First-principles data

Compound; Symmetry; Case; Functional; Remark; Result
NaLaHf₂O₆; R3; -; vdW-DF-C09; doubtful: it includes the strain energy of another functional's geometry; E_f -3.61 eV atom⁻¹
Mo₂Co₃Ag; P6̄m2; -; MACE-MPA-0 (machine-learned potential); -; bulk modulus B 178 GPa
Co2AlSi; Fm-3m; +0.8% biaxial strain in the (110) plane; DFT-LDA; -; net spin moment 0.23 μB per atom
La₂Co₃Ge; R3̄m; -; r2SCAN meta-GGA; -; "density 8.680 g/cc; mean distance to the closest neighbouring atom 2.588 Å; unit cell dimension a 5.510 Å; c 11.51 Å; avg. NN distance at the Co site (12 neighbors) 2.852 Å"
ordered Cs₀.₅Na₀.₅CdP; P3̄m1; -; r2SCAN meta-GGA; -; E_f -0.43 eV atom⁻¹
PdPt₂TeS₄Se; P1; -; SOGGA; -; near-Fermi-level density of states (DOS, window half-width ≈ 0.4 eV) 0.310 states/eV per atom
Ca₂AlBiO₆; I4/m; same cell size and shape as Sr₂AlBiO₆; AK13; -; calculated minimum direct band gap 1.636 eV
Cu₂HgGeTeSSe₂; P1; -; r2SCAN meta-GGA; -; "arithmetic mean of the Voigt and Reuss shear moduli 24.20 GPa; Young's modulus (Voigt–Reuss–Hill average) 64.19 GPa; Poisson's ratio from the Hill-averaged bulk and shear moduli 0.326; longitudinal sound speed in the polycrystalline material 3.857 km/s; polycrystalline transverse sound velocity 1.960 km/s; Debye temperature from elastic wave velocities 227.8 K"
Ti₃Mo₃Sb₂; R32; -; r2SCAN+SOC; -; mean atomic volume 16.7 Å^3/atom
Cd2Hg2Se3Te; P3m1; -; DFT-LDA; -; "elastic stiffness coefficient c44 12.33 GPa; Poisson's ratio from the Hill-averaged bulk and shear moduli 0.374; longitudinal sound speed in the polycrystalline material 3.205 km/s; polycrystalline transverse sound velocity 1.439 km/s; Debye temperature from elastic wave velocities 156.8 K"
Si₂CGe; I4̄2d; -0.75% (001) biaxial strain; r2SCAN meta-GGA; -; strain along the (001) plane normal 0.559 %
thenardite-type cadmium orthosilicate; -; -; r2SCAN meta-GGA; -; E_f -2.07 eV atom⁻¹